Crystal; Symmetry; Method; K0 [GPa]
LaPtIrGe2; #119; GGA-PBEsol; 140
ordered Na0.75Li1.25S; #6; MACE-MPA-0+D3(BJ) (machine-learned potential); 35
Ti3Se; Cmcm; GGA-PBEsol; 139
ordered Hf2Nb2In0.5Ga0.5; #65; GGA-PBEsol; 135
Ge2SnS4; #12; PET-OMAD-S (machine-learned potential); 45
Mg3AsClI2; #6; PET-OMAD-S+D3(BJ) (machine-learned potential); 24
Zn3Ga3Sb2AsS3; #8; PET-OMat-S (machine-learned potential); 53
ordered Hg0.75Zn0.25Se0.25Te0.75; #25; Stillinger-Weber (force field); 47
SrPbCu2P2; #164; PET-OMat-S (machine-learned potential); 68
AlB4N3P2; #44; GGA-PBEsol; 204
B5P2As2Sb; #44; PET-OMAD-S (machine-learned potential); 137
BaZrV2O8; P-3m1; GGA-PBEsol; 70
Al3NP2; P63mc; PET-OMAD-S (machine-learned potential); 99
TiCu2Sb; P4/mmm; PET-OMAD-S (machine-learned potential); 121
Sr3SnSe4; #65; r²SCAN; 47
Be2CuGaSe4; #121; PBEsol+D3(BJ); 82